Computed values

Formula  Symmetry  Case  Functional  Remark  Result
CoNi2Cu2  #44  -  r2SCAN  -  mean density of states in a window of roughly ±0.2 eV centred on EF 0.681 states/eV per atom; electron spin polarization in an energy window around EF -52.75 %; largest atomic spin magnetic moment 1.958 μ_B
WMoS4  -  sheet  rSCAN  -  IP 6.08 eV
KIn3Sb2Te2  #115  -  PBEsol  -  lowest q = 0 optical phonon frequency ν_opt (minus sign if imaginary) 17.93 cm^-1
tetragonal lead titanate  -  +0.75% shear strain between [110] and [001]  r2SCAN+SOC  doubtful  average electron effective mass 1.04 m_e